crystal; space group; system; observed; functional; remark; result
ZrIn3CN3; Pm-3m; -; -; PBEsol; -; "a-axis length 4.672 Å; density 7.976 g/cm3; ⟨dNN⟩ 2.336 Å; mean In–neighbor distance (6 nearest neighbors) 2.336 Å; mean Zr–neighbor distance (6 nearest neighbors) 2.336 Å"
magnesium zinc oxide (MgZnO2); Cm; Al(Zn) (site 2 of 2), Al doping level: 12.5%; -; PBE; -; "a-axis length 11.87 Å; unit-cell edge length b 3.303 Å; length of lattice vector c 5.675 Å; ⟨dNN⟩ (dopant site, 4-fold coordination) 1.822 Å; volume change per atom -0.007 %"
cubic tungsten trioxide; -; N(O), 1 of 24 replaced; -; r²SCAN; -; "a-axis length 3.815 Å; ⟨dNN⟩ (dopant site, 2-fold coordination) 1.928 Å; volume change per atom 0.602 %"
Si5GeN8; Cc; B(Si) (site 2 of 5), 1 of 10 replaced; -; r²SCAN; -; "a-axis length 7.759 Å; unit-cell edge length b 13.45 Å; length of lattice vector c 5.632 Å; ⟨dNN⟩ (dopant site, 4-fold coordination) 1.597 Å; volume change per atom -2.201 %"
tin germanide (SnGe); R-3m; -; -; PBEsol; -; "a-axis length 4.327 Å; length of lattice vector c 21.16 Å"
Ni8GeSi3; Pm; -; -; PBEsol; -; "a-axis length 4.956 Å; unit-cell edge length b 3.720 Å; length of lattice vector c 7.050 Å"
B2 rhodium aluminide; -; -; a = 2.981 Å (B2); PBE; -; a-axis length 3.002 Å
CuPt-ordered GaAlAs2; R3m; Ge substituting for As (next to 3 Al and 1 Ga), 1 in 14; -; LDA; -; "a-axis length 3.975 Å; length of lattice vector c 19.60 Å; ⟨dNN⟩ (dopant site, 4-fold coordination) 2.410 Å; volume change per atom 0.228 %"
ruthenium dioxide; P4_2/mnm; -; a = 4.51, c = 3.11 Å (tetragonal); PBEsol; -; "a-axis length 4.469 Å; length of lattice vector c 3.093 Å"
InGaSeTe; P3m1; I(Te) (next to 3 Ga), 1 of 8 replaced; -; PBE+D3(BJ); -; "a-axis length 4.064 Å; length of lattice vector c 16.79 Å; ⟨dNN⟩ (dopant site, 3-fold coordination) 2.836 Å; volume change per atom 0.194 %"
NaAgO2; C2/m; -; -; PBEsol; -; "a-axis length 6.462 Å; unit-cell edge length b 2.976 Å; length of lattice vector c 6.224 Å; density 5.203 g/cm3; ⟨dNN⟩ 2.098 Å; β (conventional cell) 119.7 deg"
Co4SiGe3; R3; Sb(Si), 1 of 4 replaced; -; PBE; -; "a-axis length 6.551 Å; length of lattice vector c 8.003 Å; ⟨dNN⟩ (dopant site, 13-fold coordination) 2.732 Å; volume change per atom 2.795 %"
magnesium nickel fluoride (Mg3NiF8); P2/m; O(F) (site 2 of 4), O doping level: 12.5%; -; PBEsol; -; "a-axis length 4.635 Å; unit-cell edge length b 3.068 Å; length of lattice vector c 9.319 Å; ⟨dNN⟩ (dopant site, 3-fold coordination) 2.012 Å; volume change per atom 1.190 %"
GeSi2C2Sn; P3m1; -; -; r²SCAN; -; "a-axis length 3.500 Å; length of lattice vector c 8.799 Å"
Co-Ni-Cu compound Co2NiCu2; P3m1; Li(Cu) (site 4 of 4), Li doping level: 25%; -; PBEsol; -; "a-axis length 2.474 Å; length of lattice vector c 20.45 Å; ⟨dNN⟩ (dopant site, 12-fold coordination) 2.533 Å; volume change per atom 0.879 %"
strontium manganese arsenide (SrMn2As2); P-3m1; -; -; PBEsol; not the ground state; "a-axis length 3.948 Å; length of lattice vector c 7.262 Å"